aqueous conversion of [Cu(C6H12NO4)(H2O)2]⁺ (distorted octahedral, doublet, ligand bound by 2 alcohol OH, 1 amine N and 1 carboxyl O, protonated at coordinated alcohol O ×2) to [Cu(C6H12NO4)(H2O)3]⁺ (octahedral, doublet, ligand bound by 1 alcohol OH, 1 amine N and 1 carboxyl O, protonated at alcohol O and coordinated alcohol O), balanced by liquid water; ligand, in any protonation state: bicinate
functional: ωB97M-V/SMD//B3LYP-D4 with no outer waters
remark: not checked against measurements
standard Gibbs free energy change at 25 °C: 18.9 kJ mol⁻¹